First-principles data

| Formula | Case | Theory | Remark | Result |
|---|---|---|---|---|
| aqueous oxidation of the Si-Sb bond of Si(OH)3-SbH2 (a cluster model of antimony-doped silicon) by HO2⁻ | 3 more waters included explicitly, 1 mol dm⁻³ etchant, oxidation proceeds stepwise | ωB97M-V/C-PCM//B3LYP-D4 | this method missed its lab check | reactant-complex free energy at 25 °C, referenced to the free reactants -22.4 kJ mol⁻¹; Gibbs energy of activation Δ‡G for TS1 measured from the isolated reactants (formation of the Si-O bond, 25 °C) 12.8 kJ mol⁻¹; free energy ΔG of the reaction intermediate referenced to infinitely separated reactants (adduct, 25 °C) -9.1 kJ mol⁻¹; TS2 free energy at 25 °C referenced to infinitely separated reactants (Sb-O bond making, Si-Sb and O-O bond breaking, H transfer) -5.0 kJ mol⁻¹; Gibbs free energy change from the separated reactants to the product complex at 25 °C -432.8 kJ mol⁻¹ |
| aqueous cleavage of the Sn-O bond of Sn(OH)3-OIn(OH)2(H2O) (a cluster model of an oxide of In, Ga, Zn or Sn, such as IGZO or ITO) by F⁻ | 3 additional explicit water molecules, 1 M etchant, pathway in which the metal first binds the incoming group | LC-ωPBE-D3(BJ)/SMD//B3LYP-D4 | this method missed its lab check; includes the metal's uptake of water; the metal may hold too few waters; forms with a further bridge, which can be much lower, were left out | reactant-complex free energy at 25 °C, referenced to the free reactants -74.0 kJ mol⁻¹; Gibbs energy of activation Δ‡G for TS1 measured from the isolated reactants (formation of the Sn-F bond, 25 °C) -31.6 kJ mol⁻¹; ΔG(INT) relative to isolated reactants (bond unbroken, new metal-bound group other than H₂O, T = 25 °C) -93.6 kJ mol⁻¹; Gibbs free energy change from the separated reactants to the product complex at 25 °C -67.2 kJ mol⁻¹ |
| aqueous-phase Si–N bond breaking by H$_{3}$PO$_{4}$ in silicon nitride modeled by the SiF$_{3}$-NHSiH$_{3}$ cluster | 1 M etchant, no further explicit water, associative path | LC-ωPBE-D3(BJ)/SMD//B3LYP-D4 | this method missed its lab check | reactant-complex free energy at 25 °C, referenced to the free reactants 21.2 kJ mol⁻¹; G(first intermediate, adduct) − G(separated reactants) at 25 °C 14.7 kJ mol⁻¹; Gibbs free energy change from the isolated reactants to the second transition state (hydrogen transfer) at 25 °C 22.7 kJ mol⁻¹; Gibbs free energy of the second intermediate (adduct) relative to the separated reactants at 25 °C -17.3 kJ mol⁻¹; Gibbs free energy of TS3 (Si-N bond cleavage and H transfer) relative to the separated reactants at 25 °C 24.2 kJ mol⁻¹; Gibbs free energy change from the separated reactants to the product complex at 25 °C -25.3 kJ mol⁻¹ |
| the aqueous cleavage of the Si-O bond of Si(SiH3)3-OH (a cluster model of silicon) by water | 3 further explicit waters, in pure water, associative path | ωB97M-V/C-PCM//B3LYP-D4 | this method missed its lab check | reactant-complex free energy at 25 °C, referenced to the free reactants 14.2 kJ mol⁻¹; free energy of TS1 (Si–O formation with H transfer) relative to the isolated reactants at 25 °C 107.9 kJ mol⁻¹; free energy ΔG of the reaction intermediate referenced to infinitely separated reactants (adduct, 25 °C) 105.2 kJ mol⁻¹; G(TS2) − ΣG(isolated reactants) for Si–O bond breaking with 2 H transfers at 25 °C 104.6 kJ mol⁻¹; Gibbs free energy change from the separated reactants to the product complex at 25 °C 15.3 kJ mol⁻¹ |
| scission of the Zn-O linkage in Zn(OH)(H$_{2}$O)$_{2}$-OIn(OH)$_{2}$(H$_{2}$O), a cluster model for an oxide containing In, Ga, Zn or Sn such as IGZO or ITO, by H2C2O4 in water | 3 additional explicit water molecules, 1 M etchant, pathway in which the metal first binds the incoming group | ωB97M-V/C-PCM//B3LYP-D4 | this method missed its lab check; includes the metal's uptake of water; the metal may hold too few waters; forms with a further bridge, which can be much lower, were left out | reactant-complex free energy at 25 °C, referenced to the free reactants -81.3 kJ mol⁻¹; Gibbs energy of activation Δ‡G for TS1 measured from the isolated reactants (formation of the Zn-O bond, 25 °C) -79.7 kJ mol⁻¹; ΔG of the first intermediate (bond unbroken, new non-aqua ligand on the metal) vs. separated reactants at 25 °C -97.1 kJ mol⁻¹; free energy of the second transition state (formation of the Zn–O bond) relative to the isolated reactants at 25 °C -95.9 kJ mol⁻¹; relative Gibbs energy of TS3 (Zn-O scission, 25 °C, separated reactants = 0) -84.8 kJ mol⁻¹ |
| H$_{3}$PO$_{4}$-assisted Si(OH)$_{2}$F-NHSiH$_{3}$ + H2O reaction (aqueous Si–N cleavage, silicon nitride cluster model) | explicit solvation by 3 further H2O, 1 mol dm⁻³ etchant, by an associative mechanism | ωB97M-V/SMD//B3LYP-D4 | this method missed its lab check | reactant-complex free energy at 25 °C, referenced to the free reactants 14.4 kJ mol⁻¹ |
| HCl-driven scission of the Ge–O bond of Ge(GeH$_{3}$)$_{3}$–OGeH$_{3}$, a cluster model of native germanium oxide, in aqueous solution | associative route in 1 M pre-associated etchant with 3 extra explicit solvent waters | ωB97M-V/C-PCM//B3LYP-D4 | this method missed its lab check | reactant-complex free energy at 25 °C, referenced to the free reactants 14.6 kJ mol⁻¹; free energy ΔG of the reaction intermediate referenced to infinitely separated reactants (adduct, 25 °C) -12.8 kJ mol⁻¹; Gibbs free energy change from the separated reactants to the product complex at 25 °C -12.6 kJ mol⁻¹ |
| OH⁻-mediated scission of the Si-O bond in Si(OH)$_{3}$-OH, in water | explicit solvation by 4 further H2O, 1 mol dm⁻³ etchant, by an associative mechanism | LC-ωPBE-D3(BJ)/SMD//B3LYP-D4 | this method missed its lab check | reactant-complex free energy at 25 °C, referenced to the free reactants -4.0 kJ mol⁻¹; Gibbs energy of activation Δ‡G for TS1 measured from the isolated reactants (formation of the Si-O bond, 25 °C) 45.7 kJ mol⁻¹; free energy ΔG of the reaction intermediate referenced to infinitely separated reactants (adduct, 25 °C) 15.8 kJ mol⁻¹; Gibbs free energy of TS2 (Si–O bond cleavage) relative to the separated reactants at 25 °C 43.4 kJ mol⁻¹; Gibbs free energy change from the separated reactants to the product complex at 25 °C -4.8 kJ mol⁻¹ |
| the aqueous cleavage of the Sc-O bond of Sc(OH)F(H2O)-OSc(OH)2(H2O) (a cluster model of Sc2O3) by water | 3 further explicit waters, in pure water, hydrolysis | PBE0-D3(BJ)/SMD//B3LYP-D4 | this method missed its lab check; includes the metal's uptake of water; the metal may hold too few waters; forms with a further bridge, which can be much lower, were left out | reactant-complex free energy at 25 °C, referenced to the free reactants -57.0 kJ mol⁻¹; G(TS) − ΣG(isolated reactants) for Sc–O bond cleavage at 25 °C -24.2 kJ mol⁻¹; Gibbs free energy change from the separated reactants to the product complex at 25 °C -38.2 kJ mol⁻¹ |
| NH$_{4}$⁺-assisted cleavage by F⁻ of the Si–Ge bond in a SiH(GeH$_{3}$)$_{2}$-GeH$_{3}$ cluster representing SiGe in water | associative route in 1 M pre-associated etchant with 3 extra explicit solvent waters | ωB97M-V/SMD//B3LYP-D4 | this method missed its lab check | reactant-complex free energy at 25 °C, referenced to the free reactants 30.4 kJ mol⁻¹; G(first intermediate, adduct) − G(separated reactants) at 25 °C 55.9 kJ mol⁻¹; second-intermediate free energy referenced to the free reactants (bond broken, entering group bonded to the centre, 25 °C) 78.6 kJ mol⁻¹; G(TS3) − ΣG(isolated reactants) for Si–O bond making with H transfer at 25 °C 93.2 kJ mol⁻¹; Gibbs free energy change from the separated reactants to the product complex at 25 °C -4.8 kJ mol⁻¹ |
| cleavage of the Ge–Si bond by HF in water for the GeH$_{2}$(SiH$_{3}$)-SiH$_{3}$ cluster model of SiGe | with 4 extra water molecules treated explicitly, 1 mol L⁻¹ etchant, direct pathway involving no adduct | ωB97M-V/C-PCM//B3LYP-D4 | this method missed its lab check | reactant-complex free energy at 25 °C, referenced to the free reactants 35.7 kJ mol⁻¹; ΔG‡ relative to separated reactants (Ge–F forming, Ge–Si breaking, 4 H transfers, 25 °C) 182.5 kJ mol⁻¹; Gibbs free energy change from the separated reactants to the product complex at 25 °C 21.4 kJ mol⁻¹ |
| aqueous cleavage of the In-O bond of In(OH)2(H2O)-OSn(OH)3 (a cluster model of an oxide of In, Ga, Zn or Sn, such as IGZO or ITO) by oxalic acid | 3 additional explicit water molecules, 1 M etchant, pathway in which the metal first binds the incoming group | LC-ωPBE-D3(BJ)/SMD//B3LYP-D4 | this method missed its lab check; includes the metal's uptake of water; the metal may hold too few waters; forms with a further bridge, which can be much lower, were left out | reactant-complex free energy at 25 °C, referenced to the free reactants -58.2 kJ mol⁻¹; Gibbs energy of activation Δ‡G for TS1 measured from the isolated reactants (formation of the In-O bond, 25 °C) -25.4 kJ mol⁻¹; ΔG of the first intermediate (bond unbroken, new non-aqua ligand on the metal) vs. separated reactants at 25 °C -122.6 kJ mol⁻¹; second-intermediate free energy referenced to the free reactants (bond not yet broken, entering group other than water bonded to the metal, 25 °C) -155.3 kJ mol⁻¹; Gibbs free energy change from the separated reactants to the product complex at 25 °C -48.9 kJ mol⁻¹ |
| aqueous cleavage of the Si-O bond of SiF-O at a corner of the cube Si8O12, whose other corners bear H (a cluster model of SiO2) by OH⁻ | explicit solvation by 3 further H2O, 1 mol dm⁻³ etchant, by an associative mechanism | LC-ωPBE-D3(BJ)/SMD//B3LYP-D4 | this method missed its lab check | reactant-complex free energy at 25 °C, referenced to the free reactants 40.4 kJ mol⁻¹; Gibbs energy of activation Δ‡G for TS1 measured from the isolated reactants (formation of the Si-O bond, 25 °C) 60.8 kJ mol⁻¹; free energy ΔG of the reaction intermediate referenced to infinitely separated reactants (adduct, 25 °C) -29.5 kJ mol⁻¹; Gibbs free energy of TS2 (Si–O bond cleavage) relative to the separated reactants at 25 °C 13.0 kJ mol⁻¹; Gibbs free energy change from the separated reactants to the product complex at 25 °C -30.1 kJ mol⁻¹ |
| Si-Si scission by OH⁻(aq) (Si model cluster: Si(OH)$_{3}$-SiH$_{2}$F) | explicit solvation by 3 further H2O, 1 mol dm⁻³ etchant, by an associative mechanism | DLPNO-CCSD(T)/CBS//B3LYP-D4 plus ωB97M-V/SMD solvation | this method missed its lab check | reactant-complex free energy at 25 °C, referenced to the free reactants -19.7 kJ mol⁻¹; free energy of TS1 (Si–O formation with H transfer) relative to the isolated reactants at 25 °C 31.9 kJ mol⁻¹; G(first intermediate, adduct) − G(separated reactants) at 25 °C 3.5 kJ mol⁻¹; Gibbs free energy ΔG at 25 °C of the second transition state, in which the Si–Si bond breaks, referenced to infinitely separated reactants 25.3 kJ mol⁻¹; second-intermediate free energy referenced to the free reactants (bond broken, entering group bonded to the centre, 25 °C) -22.3 kJ mol⁻¹; Gibbs free energy change at 25 °C from the isolated reactants to the third transition state (transfer of hydrogen) -16.8 kJ mol⁻¹ |
| the aqueous cleavage of the Si-P bond of SiH2(OH)-PH2 (a cluster model of phosphorus-doped silicon) by F⁻ with NH4⁺ | 3 further explicit waters, etchant at 1 mol/L, its parts already together, associative path | r2SCAN-D4/SMD//B3LYP-D4 | this method missed its lab check | reactant-complex free energy at 25 °C, referenced to the free reactants 12.5 kJ mol⁻¹; Gibbs energy of activation Δ‡G for TS1 measured from the isolated reactants (formation of the Si-F bond, 25 °C) 37.7 kJ mol⁻¹; G(first intermediate, adduct) − G(separated reactants) at 25 °C 29.6 kJ mol⁻¹; Gibbs free energy of TS2 (Si–P bond cleavage) relative to the separated reactants at 25 °C 43.2 kJ mol⁻¹; second-intermediate free energy referenced to the free reactants (bond broken, entering group bonded to the centre, 25 °C) 21.4 kJ mol⁻¹; Gibbs free energy change from the separated reactants to the product complex at 25 °C -49.5 kJ mol⁻¹ |
| the aqueous cleavage of the Si-N bond of Si(SiH3)2(NH2)-NHSiH3 (a cluster model of silicon-rich nitride) by HF with H3O⁺ | 3 further explicit waters, etchant at 1 mol/L, its parts already together, associative path | PBE0-D3(BJ)/SMD//B3LYP-D4 | this method missed its lab check | reactant-complex free energy at 25 °C, referenced to the free reactants -25.7 kJ mol⁻¹; free energy of TS1 with respect to the isolated reactants at 25 °C (Si–F formation with 2 H transfers) -6.9 kJ mol⁻¹; G(first intermediate, adduct) − G(separated reactants) at 25 °C -39.8 kJ mol⁻¹; Gibbs free energy change from the isolated reactants to the second transition state (hydrogen transfer) at 25 °C -39.1 kJ mol⁻¹; Gibbs free energy of the second intermediate (adduct) relative to the separated reactants at 25 °C -50.1 kJ mol⁻¹; Gibbs free energy change from the separated reactants to the product complex at 25 °C -87.0 kJ mol⁻¹ |
| the aqueous cleavage of the Si-O bond of SiF-O at a corner of the prism Si6O9, on the edge between its two triangles, whose other corners bear H (a cluster model of SiO2) by HF with H3O⁺ | 3 further explicit waters, etchant at 1 mol/L, its parts already together, associative path | LC-ωPBE-D3(BJ)/SMD//B3LYP-D4 | this method missed its lab check | reactant-complex free energy at 25 °C, referenced to the free reactants 37.3 kJ mol⁻¹; free energy of TS1 (Si–F formation with H transfer) relative to the isolated reactants at 25 °C 60.2 kJ mol⁻¹; free energy ΔG of the reaction intermediate referenced to infinitely separated reactants (adduct, 25 °C) 48.4 kJ mol⁻¹; Gibbs free energy of TS2 (Si–O bond cleavage with H transfer) relative to the separated reactants at 25 °C 69.2 kJ mol⁻¹; Gibbs free energy change from the separated reactants to the product complex at 25 °C 27.9 kJ mol⁻¹ |
| aqueous oxidation of the Ge-Ge bond of GeH3-GeH3 (a cluster model of germanium) by ClO⁻ | extra explicit H2O: 3, etchant: 1 mol/L, mechanism: one-step oxidation | r2SCAN-D4/SMD//B3LYP-D4 | this method missed its lab check | reactant-complex free energy at 25 °C, referenced to the free reactants 31.9 kJ mol⁻¹; Gibbs energy of the transition state relative to the separated reactants (2 Ge-O bonds form, Ge-Ge breaks and O-Cl breaks, 25 °C) 86.8 kJ/mol; Gibbs free energy change from the separated reactants to the product complex at 25 °C -302.0 kJ mol⁻¹ |
| Si–N bond cleavage in the silicon nitride cluster model Si(NHSiH$_{3}$)(NH$_{2}$)$_{2}$-NHSiH$_{3}$ by two HF molecules in aqueous solution | associative route in 1 M pre-associated etchant with 3 extra explicit solvent waters | r2SCAN-D4/SMD//B3LYP-D4 | this method missed its lab check | reactant-complex free energy at 25 °C, referenced to the free reactants -15.6 kJ mol⁻¹; free energy of TS1 (Si–F formation with H transfer) relative to the isolated reactants at 25 °C 3.4 kJ mol⁻¹; G(first intermediate, adduct) − G(separated reactants) at 25 °C -53.6 kJ mol⁻¹; G$_{rel}$ of the 2nd TS (2 H transfers, T = 25 °C, zero at isolated reactants) -58.0 kJ mol⁻¹; Gibbs free energy of the second intermediate (adduct) relative to the separated reactants at 25 °C -80.2 kJ mol⁻¹; ΔG(isolated reactants → TS3) at 25 °C with the Si-F bond forming in TS3 -47.2 kJ mol⁻¹ |
| cleavage of the Si-H bond of SiH$_{2}$(CH$_{3}$)-H (a cluster model of hydrogen-rich SiC or SiCO) by HF$_{2}$⁻ in aqueous solution | explicit solvation by 3 further H2O, 1 mol dm⁻³ etchant, by an associative mechanism | ωB97M-V/C-PCM//B3LYP-D4 | this method missed its lab check | reactant-complex free energy at 25 °C, referenced to the free reactants 33.1 kJ mol⁻¹; Gibbs energy of activation Δ‡G for TS1 measured from the isolated reactants (formation of the Si-F bond, 25 °C) 79.2 kJ mol⁻¹; free energy ΔG of the reaction intermediate referenced to infinitely separated reactants (adduct, 25 °C) 73.0 kJ mol⁻¹; Gibbs free energy change from the separated reactants to the product complex at 25 °C -54.1 kJ mol⁻¹ |
| SiF$_{3}$–N(CH$_{3}$)SiH$_{3}$ + H2O (aqueous Si–N cleavage, SiCN cluster model) | model with 3 extra explicit waters, reacting associatively in pure water | PBE0-D3(BJ)/SMD//B3LYP-D4 | this method missed its lab check | reactant-complex free energy at 25 °C, referenced to the free reactants 25.8 kJ mol⁻¹; Gibbs energy of activation Δ‡G for TS1 measured from the isolated reactants (formation of the Si-O bond, 25 °C) 42.5 kJ mol⁻¹; G(first intermediate, adduct) − G(separated reactants) at 25 °C 14.0 kJ mol⁻¹; Gibbs free energy change from the isolated reactants to the second transition state (hydrogen transfer) at 25 °C 45.2 kJ mol⁻¹; Gibbs free energy of the second intermediate (adduct) relative to the separated reactants at 25 °C -20.9 kJ mol⁻¹; Gibbs free energy change from the separated reactants to the product complex at 25 °C -59.7 kJ mol⁻¹ |
| the aqueous cleavage of the Si-C bond of Si(OH)3-CH2F (a cluster model of a low-k film, as made or after a plasma) by HF | 3 further explicit waters, etchant at 1 mol/L, associative path | ωB97M-V/C-PCM//B3LYP-D4 | this method missed its lab check | reactant-complex free energy at 25 °C, referenced to the free reactants 17.3 kJ mol⁻¹; free energy of TS1 (Si–F formation with H transfer) relative to the isolated reactants at 25 °C 56.8 kJ mol⁻¹; free energy ΔG of the reaction intermediate referenced to infinitely separated reactants (adduct, 25 °C) 31.4 kJ mol⁻¹; ΔG(isolated reactants → transition state 2) for Si–C cleavage accompanied by H transfer at 25 °C 150.2 kJ mol⁻¹; Gibbs free energy change from the separated reactants to the product complex at 25 °C -112.4 kJ mol⁻¹ |
| oxidation by aqueous H$_{2}$O$_{2}$ plus HF of the Si-Si back bond of SiH-Si at a corner of an H-capped Si10 cluster ((111) model) | 3 more explicit waters, c(etchant) = 1 mol/L, etchant preassembled, oxidation in one step | LC-ωPBE-D3(BJ)/SMD//B3LYP-D4 | this method missed its lab check | reactant-complex free energy at 25 °C, referenced to the free reactants 24.3 kJ mol⁻¹; relative Gibbs energy of the TS referenced to separated reactants (2 Si-O bonds formed, Si-Si bond broken, O-O bond broken, 4 H transferred, 25 °C) 156.7 kJ mol⁻¹; Gibbs free energy change from the separated reactants to the product complex at 25 °C -438.5 kJ mol⁻¹ |
| NH$_{3}$-assisted Si(NHSiH$_{3}$)(OH)$_{2}$-NHSiH$_{3}$ + H2O reaction (aqueous Si–N cleavage, silicon nitride cluster model) | explicit solvation by 3 further H2O, 1 mol dm⁻³ etchant, by an associative mechanism | PBE0-D3(BJ)/SMD//B3LYP-D4 | this method missed its lab check | reactant-complex free energy at 25 °C, referenced to the free reactants 10.2 kJ mol⁻¹; free energy of TS1 (Si–O formation with H transfer) relative to the isolated reactants at 25 °C 51.6 kJ mol⁻¹; G(first intermediate, adduct) − G(separated reactants) at 25 °C 51.4 kJ mol⁻¹; Gibbs free energy change from the isolated reactants to the second transition state (hydrogen transfer) at 25 °C 60.4 kJ mol⁻¹; Gibbs free energy of the second intermediate (adduct) relative to the separated reactants at 25 °C 37.0 kJ mol⁻¹; Gibbs free energy change from the separated reactants to the product complex at 25 °C -18.4 kJ mol⁻¹ |